PBEsol run on Mg7S2Se2Te3 (C2/m) (remark: without LO-TO splitting) finished: highest zone-center phonon = 298 cm-1
SevenNet-l3i5 (machine-learned potential) run on Sc2MgGeO6 (P-3m1), (0001) biaxial strain, ε_∥ = +1.6%, ε_⊥ = 0 (remark: without LO-TO splitting) finished: highest zone-center phonon = 750 cm-1
PET-OMat-S (machine-learned potential) run on Ba2CaCl6 (P-62m), on the lattice of Ba2SrCl6 (remark: without LO-TO splitting) finished: highest zone-center phonon = 214 cm-1
r2SCAN run on LuYO3 (Pnma) (remark: without LO-TO splitting) finished: highest zone-center phonon = 657 cm-1